We ran DFT (PBEsol) on GeSi2O6 (C2, #5) (-2.4% uniaxial strain along [001]) (remark: doubtful) and found that its hole effective mass mh* harmonically averaged over directions is 3.208 m0.
When NbRb3O8 (I-42m, #121) (-1.5% biaxial strain in the (100) plane) is calculated with DFT (PBE) (remark: doubtful), the hole effective mass mh* harmonically averaged over directions is 4.505 m0.